Simulation summary

Formula & Symmetry & Theory & Shear modulus [GPa] & Elastic modulus [GPa] \\
\hline
Al$_{4}$Cu$_{8}$Er & I4/mmm & r2SCAN & 67 & 172 \\
AlNi$_{6}$Sc$_{12}$ & Im$\bar{3}$ & r2SCAN+rVV10 & 37 & 96 \\